Calculated properties

1. BaCu(SeO$_{3}$)$_{2}$ in #31: r²SCAN+SOC orbital moments (spins along c, Cu) 0.028 μB, orbital moments (spins along a, Cu) 0.037 μB
2. Rb2Sn2Ge2O7 in P-3m1: DFT-HSE06 theoretical band gap 3.5 eV
3. C$_{12}$H$_{13}$NO$_{4}$S in #2: r²SCAN+rVV10 formation energy -0.3 eV/atom
4. Ag4In2Al in Cm: DFT-r2SCAN colour CIELAB (L*) 90, colour CIELAB (a*) 0.00, colour CIELAB (b*) -1, colour CIELAB (C*) 2
5. Pd$_{9}$GaSb$_{2}$ in #123: DFT-r2SCAN states at the Fermi level 0.35 per eV per atom
6. VNi$_{2}$Cu in #123: DFT-r2SCAN states at the Fermi level 0.93 per eV per atom
7. La3Pd8Zn in R3m: DFT-r2SCAN colour CIELAB (L*) 77, colour CIELAB (a*) -2, colour CIELAB (b*) 0.00, colour CIELAB (C*) 2
8. Sr6NbO8 in Fm-3m: DFT-r2SCAN quadrupole coupling size (Nb) 34.4 MHz, highest NQR line (Nb) 5.73 MHz
9. ScPd4 in Imma: DFT-r2SCAN interband ε2 (3 eV) 17, interband ε2 (5 eV) 6.7
10. Ba10TiRu4O20 in Fmm2: DFT-r2SCAN elastic constant (C11) 212 GPa, elastic constant (C12) 71.9 GPa, elastic constant (C13) 68.7 GPa, elastic constant (C22) 189 GPa, elastic constant (C23) 71.8 GPa, elastic constant (C33) 208 GPa
11. C$_{12}$H$_{16}$Cl$_{4}$N$_{2}$O$_{6}$Pd in #2: r²SCAN+rVV10 bulk over shear modulus 2.83, longitudinal sound speed 3.75 km/s, transverse sound speed 1.84 km/s, mean sound speed 2.06 km/s, Debye temperature 279 K, minimum lattice thermal conductivity 0.85 W/(m K)
12. Tl$_{3}$HSe$_{2}$O$_{8}$ in #12: DFT-r2SCAN mean electron effective mass 1.30 m_e
13. La$_{2}$Cu$_{3}$Ga$_{4}$Al in #115: DFT-r2SCAN theoretical band gap 0.0 eV
14. LaZrSn in #129: DFT-r2SCAN volume 29 Å³/atom
15. K$_{2}$PuCl$_{6}$ in #2: r²SCAN+rVV10 bulk over shear modulus 5.03, longitudinal sound speed 2.33 km/s, transverse sound speed 0.92 km/s, mean sound speed 1.05 km/s, Debye temperature 101 K, minimum lattice thermal conductivity 0.25 W/(m K)
16. CaVO2(PO4) in P21/c: DFT-r2SCAN nearest neighbours (P–O) 1.51 Å, nearest neighbours (V–O) 1.63 Å, nearest neighbours (Ca–O) 2.31 Å
17. YFe$_{2}$CmO$_{6}$ in #26: r²SCAN+U shifted to the HSE06 gap refractive index at 589 nm (along a) 2.29, refractive index at 589 nm (along b) 2.32, refractive index at 589 nm (along c) 2.34
18. GaAlO$_{3}$ in #155: DFT-r2SCAN bulk modulus 246 GPa
19. V6Ru5Ir in P2/m: DFT-r2SCAN mean Bader charge (V) 1.11 e, mean Bader charge (Ru) -1.03 e, mean Bader charge (Ir) -1.49 e
20. TiPt8 in I4/mmm: DFT-r2SCAN bulk modulus 266 GPa
21. CaTa$_{2}$Al$_{4}$ in #139: DFT-r2SCAN reflectance (450 nm) 45 %, reflectance (550 nm) 51 %, reflectance (633 nm) 50 %, reflectance (650 nm) 50 %
22. Li$_{3}$Ge$_{2}$Cl$_{7}$ in #36: r²SCAN+SOC r2SCAN gap with the coupling 3.77 eV
23. TiIrPtZn in #216: DFT-r2SCAN reflectance (450 nm) 45 %, reflectance (550 nm) 47 %, reflectance (633 nm) 52 %, reflectance (650 nm) 52 %
24. La$_{4}$Co$_{3}$Cu in #25: DFT-r2SCAN largest spin moment within a sphere 1.52 μB
25. Hf$_{2}$Pt$_{9}$Bi in #123: DFT-r2SCAN nearest neighbours (Hf–Pt) 2.79 Å, nearest neighbours (Pt–Pt) 2.80 Å, nearest neighbours (Pt–Bi) 2.86 Å
26. La$_{3}$Si in #63: DFT-r2SCAN bulk modulus 34 GPa
27. Ca2Pd4SbAs3 in P-4m2: DFT-r2SCAN nearest neighbours (Pd–As) 2.43 Å, nearest neighbours (Pd–Sb) 2.64 Å, nearest neighbours (Ca–As) 3.25 Å
28. Sr$_{3}$Nb$_{2}$MoO$_{9}$ in #164: r²SCAN+U site moments (Nb) -0.16 μB, site moments (Mo) 1.51 μB
29. Co$_{2}$Nb$_{2}$O$_{7}$ in #12: r²SCAN+U volume 13 Å³/atom
30. C14H24N6Rb2 in P-1: r²SCAN+rVV10 electron mass within layers 30 m_e, electron density of states mass 13 m_e, effective density of conduction states at 300 K 1.2e+21 per cm³, distance to the next conduction band 0.40 eV, hole mass 2.4 m_e, hole mass within layers 5.7 m_e
31. La$_{6}$Au$_{5}$Zn in #71: DFT-r2SCAN interband ε2 (3 eV) 4.6, interband ε2 (5 eV) 8.8
32. CsRbSiS$_{3}$ in #12: r²SCAN+rVV10 theoretical least direct gap 3.31 eV